Calculated properties

Task: estimate the PBE result for Si substituting for N in Al2GaBNP3 (space group Amm2) (1 in 4) (remark: doubtful: it includes the strain energy of another functional's geometry).
Answer: ΔE_sub 2.96 eV

Task: estimate the PBE result for the Cu2Co (100) surface (space group I4/mmm) (film thickness 3.7 Å).
Answer: net magnetization 0.60 μB per atom

Task: estimate the PBEsol+D3 result for the AlIn2P3 (11-20) surface (space group P3m1) (film thickness 6.2 Å).
Answer: electron affinity (EA) 4.68 eV

Task: estimate the PBEsol result for a neutral tantalum vacancy defect (VTa) in Ta2MgO6 (space group Pmn21) (36-atom simulation cell).
Answer: mean radial shift ⟨Δr⟩ of the defect's first neighbours (negative if inward) 0.174 Å and largest displacement of a host atom 0.689 Å

Task: estimate the PBE result for NbPS (space group Immm) (remark: doubtful).
Answer: density of electronic states g(E) within roughly 0.4 eV on either side of the Fermi level 0.517 states/eV per atom

Task: estimate the LDA result for the Zn2Hg2Se2TeS (11-20) surface (space group R3m) (film thickness 4.3 Å) (remark: doubtful: it includes the strain energy of another functional's geometry).
Answer: surface energy per unit area 0.24 J/m^2

Q: What does LDA give for ZrHfO4 (space group Pban)?
A: The calculated E_gap is 4.14 eV.

Q: What does PET-OMat-S (machine-learned potential) give for the (11-20) surface of BaSrZnAs2 (space group P3m1) (8.7 Å film)?
A: The surface energy per unit area is 0.28 J/m^2.